First-principles data

At the r²SCANh level, CsAuO2 (Immm, no. 71) shows a calculated band gap of 2.87 eV.

At the HSE06 hybrid DFT level, BeP2O6 (C2, no. 5) shows a calculated band gap of 8.13 eV.

At the HSE06 hybrid DFT level, CrV2SbO8 (C2/m, no. 12) shows a calculated band gap of 2.29 eV.

At the GW (G₀W₀@r²SCAN) level, Li2MgSi (F-43m, no. 216) (start: r²SCAN) shows a calculated band gap of 0.61 eV.

According to HSE06 hybrid DFT, K3Mn2O8 (R-3m, no. 166) has a calculated band gap of 0.18 eV.

According to r2SCAN meta-GGA, K2PtH6 (Fm-3m, no. 225) has a calculated band gap of 4.36 eV.

At the r2SCAN meta-GGA level, BaHgPb (P-3m1) shows a calculated band gap of 0.00 eV.

At the r2SCAN meta-GGA level, CaLaMn2Ge4 (I-4m2, no. 119) shows a calculated band gap of 0.00 eV.